Computed values

formula	space group	system	theory	σ_abs at the first O K-edge XAS peak (BSE) [Mb]
(NO)(PF6) (nitrosyl hexafluorophosphate)	No. 199	element: O	the Bethe-Salpeter equation for an X-ray absorption spectrum (on r²SCAN's bands)	10.47